Task: estimate the DFT-r2SCAN result for GeSi3O8 [C2/m] (+2% uniaxial strain along [001], other dimensions held).
Answer: hole effective mass (harmonic mean over directions) 1.291 m₀

Q: What does DFT-PBEsol give for a sheet of SnPtS4 (+2% uniaxial strain along a shortest lattice vector)?
A: The hole effective mass (harmonic mean over directions) is 0.483 m₀, the energy difference ΔE with respect to the unstrained lattice is 3.640 meV atom⁻¹ and the uniaxial stress (tension positive) is 1.632 N/m.

Task: estimate the rev-vdW-DF2 result for FeO4 [No. 15] (remark: doubtful).
Answer: hole effective mass (harmonic mean over directions) 2.920 m₀

Q: What does DFT-PBEsol give for Sr2HfTiO6 [No. 123] (+1% uniaxial strain along [100], other dimensions held) (remark: doubtful)?
A: The hole effective mass (harmonic mean over directions) is 1.257 m₀.